First-principles data

compound & symmetry & case & method & WF [eV] \\
\hline
monoclinic InZnZr4 & C2/m & (110) surface plane, 14.5 Å thick film & r2SCAN & 3.7 \\